Simulation summary

formula	space group	functional	result
Na4Si2S5	P-1	r2SCAN	average QTAIM atomic volume of Na 9.6 Å3; average QTAIM atomic volume of Si 9.0 Å3; average QTAIM atomic volume of S 35.6 Å3
Ca-Y-Ni-In compound CaY2Ni4In2	C2/m	r2SCAN	volume-normalized absorption cross section of a small nanosphere in water (400–700 nm) 20 μm²/μm³; volume-normalized absorption cross section of a small nanosphere in water (700–1350 nm) 6.3 μm²/μm³
ThGe2	Cmmm	r2SCAN	nearest-neighbour Ge–Ge distance 2.55 Å; first-neighbor distance r(Th–Ge) 3.06 Å
Pb2ZrF8 (lead zirconium fluoride)	Pnma	r2SCAN	electron effective mass along b 2.2 m0; electron effective mass along the a axis 5.7 m0; effective mass of electrons along the crystallographic c axis 7.5 m0
La-In-Bi compound La6In5Bi	Immm	r2SCAN	unscreened free-carrier plasma energy ħω_p 3.25 eV; minimum unscreened plasma energy over polarizations 2.83 eV; lowest bulk plasmon energy 11.69 eV; −ε_1/ε_2 at 633 nm 0.21; solar energy absorption of an opaque layer 42 %; fraction of daylight transmitted by a 10-nm-thick film 24 %
V6Mo5Ge (vanadium molybdenum germanide)	Immm	r2SCAN	average Bader charge of V 0.69 e; average Bader charge of Mo -0.62 e; average Bader charge of Ge -1.04 e
La4N3 (lanthanum nitride)	R-3m	r²SCAN+rVV10	slope of ln(magnetic moment) vs. ln(volume) -1.45; bulk modulus 73.3 GPa
Na3Ag2Br5 (sodium silver bromide)	I4/mmm	r²SCAN+rVV10 shifted to the HSE06 gap	zero-frequency electronic refractive index 1.91; optical dielectric constant 3.63; refractive index at 589 nm 1.96; birefringence in the long-wavelength limit 0.012; refractive-index anisotropy at 589 nm 0.016; Abbe number 25
CaNiPu2N4	Cmcm	r2SCAN	magnetic polarization J 0.62 T; P(E_F) 100 %
CaLa2O4 (calcium lanthanum oxide)	Fd-3m	r2SCAN	main component V_zz of the EFG tensor at Ca 0.00 ×10²¹ V/m²; main component V_zz of the EFG tensor at La -5.32 ×10²¹ V/m²; (V_xx − V_yy)/V_zz at the La site 0.00; magnitude of e²qQ/h at the La site 26.5 MHz; highest ν_NQR(La) 5.68 MHz; main component V_zz of the EFG tensor at O 1.18 ×10²¹ V/m²
Cu2HgSnTe2S2	Fmm2	HSE06	calculated band gap 0.29 eV
Au3GeSb	C2/m	r2SCAN	formation energy per atom 0.06 eV per atom
AcNiH4	P21/m	r2SCAN	formation energy per atom -0.53 eV per atom
LaTh3N4 (lanthanum thorium nitride)	Cmmm	r2SCAN	Th 5f orbital occupancy per atom 0.6; mean energy of the filled thorium 5f states measured from the Fermi level -2.54 eV; N 2p orbital occupancy per atom 3.9; mean energy of the filled nitrogen 2p states measured from the Fermi level -3.40 eV
perovskite EuScO3	-	r2SCAN	opposite-spin valence band edge below the VBM 0.41 eV; spin splitting between the conduction band edges 3.88 eV
BaCu2Sb4	Fddd	r²SCAN+rVV10	magnitude of e²qQ/h at the Cu site 11.9 MHz; highest ν_NQR(Cu) 5.96 MHz; main component V_zz of the EFG tensor at Sb -32.0 ×10²¹ V/m²; (V_xx − V_yy)/V_zz at the Sb site 0.80; magnitude of e²qQ/h at the Sb site 420 MHz; highest ν_NQR(Sb) 115 MHz
barium phosphide	Ia-3	r²SCAN+rVV10	average volume per atom 42.0 Å³ per atom
LiVHP3O10	P2/c	r²SCAN+U	magnitude of e²qQ/h at the V site 9.11 MHz; highest ν_NQR(V) 1.95 MHz; main component V_zz of the EFG tensor at H 0.43 ×10²¹ V/m²; (V_xx − V_yy)/V_zz at the H site 0.78; magnitude of e²qQ/h at the H site 0.029 MHz; highest ν_NQR(H) 0.028 MHz
Rh-Pd-Pt compound RhPd4Pt3	Pmm2	r2SCAN	Rh 4d orbital occupancy per atom 8.1; mean energy of the filled rhodium 4d states measured from the Fermi level -2.71 eV; Pd 4d orbital occupancy per atom 9.2; mean energy of the filled palladium 4d states measured from the Fermi level -2.84 eV; Pt 5d orbital occupancy per atom 8.9; mean energy of the filled platinum 5d states measured from the Fermi level -3.19 eV
SrCaCdBiAs	Cmc2_1	r²SCAN+rVV10	formation energy per atom -1.01 eV per atom
Ag2P3 (silver phosphide)	C2/m	r2SCAN	electron effective mass m_e* at 5° to [101] 0.11 m0; electron effective mass m_e* at 10° to [10−1] 0.59 m0; electron effective mass along b 0.79 m0
AgPaS3	Pmc21	r2SCAN	calculated band gap 0.00 eV
La-Pt-In compound La2Pt4In5	Fmmm	r2SCAN	ε″ (interband, 3 eV) 13; ε″ (interband, 5 eV) 7.0
MnGa2S4	P-42m	r2SCAN	Mn 3d orbital occupancy per atom 5.3; occupied Mn 3d band centre relative to the VBM -2.58 eV; Ga 4s orbital occupancy per atom 1.0; occupied Ga 4s band centre relative to the VBM -7.95 eV; Ga 4p orbital occupancy per atom 1.7; S 3p orbital occupancy per atom 4.7
Ca2Pd4GaSn3	P-4m2	r2SCAN	average volume per atom 21.4 Å³ per atom
Ca2Ge2Bi	Cmmm	r²SCAN+rVV10	ε″ (interband, 3 eV) 14; ε″ (interband, 5 eV) 6.8
Ba2SnTeSe5	Cmc2_1	HSE06	calculated band gap 0.00 eV
La2NiSi2 (lanthanum nickel silicide)	C2/m	r2SCAN	bulk modulus B 72 GPa
Hf-Zr-Ti-Ag compound HfZrTiAg	P4mm	r2SCAN	Ag 4d orbital occupancy per atom 9.7; mean energy of the filled silver 4d states measured from the Fermi level -5.40 eV
Pd2Pt5Cu2	C2/m	r2SCAN	Drude plasma frequency 4.38 eV; rms band velocity at the Fermi level 2.89 ×10⁵ m/s; electrical resistivity times electron MFP 9.05 ×10⁻¹⁶ Ω m²; minimum plasma frequency 3.66 eV; largest intraband plasma frequency 4.97 eV; resistivity scaling figure of merit ρλ for the best axis 7.17 ×10⁻¹⁶ Ω m²
Na2CaNpBr8	P2/m	r²SCAN+U	average Bader charge of Na 0.88 e; average Bader charge of Ca 1.58 e; average Bader charge of Np 2.20 e; average Bader charge of Br -0.69 e
Au2SiTe3	Cc	r²SCAN+rVV10	bulk modulus B 31 GPa